Computed values

PBE0-D3(BJ) gives the gas-phase reaction TaO(OiPr)3 → TaO(OiPr)2 + OiPr a Ta-O distance to the leaving ligand in the reactant of 1.889 Å, a total Wiberg-Mayer bond order to the leaving ligand of 0.95, a relaxed force constant of the bond that breaks of 407 N/m, a Bader charge on the leaving ligand in the reactant of -0.60 e and an electronic dissociation energy to unrelaxed fragments of 506 kJ/mol.